First-principles data

WC gives pyrochlore Bi2Ir2O7 (ε_biax = +1.5% in the (111) plane) a volume of 12.7 Å³ per atom.
PBEsol+DMFT gives TiCr2S6 (space group C2/m) (ε_[010] = +1.5%, uniaxial) a computed band gap of 0.00 eV.
PBEsol gives Tb2O2S (space group I4/mmm) a density of 7.754 g/cm³, a mean distance to the nearest neighbour of 2.400 Å, a lattice constant a of 3.730 Å, a lattice constant c of 11.76 Å and a mean distance from the S site to its 22 nearest neighbours of 3.471 Å. Experimentally, Tb2O2S (P-3m1) has a density of 7.56 g/cm³ (X-ray).
HSE06 gives Cr4AlN3 (space group P63/mmc) (on the lattice of Ti4AlN3) a net magnetic moment of 1.50 μB per atom.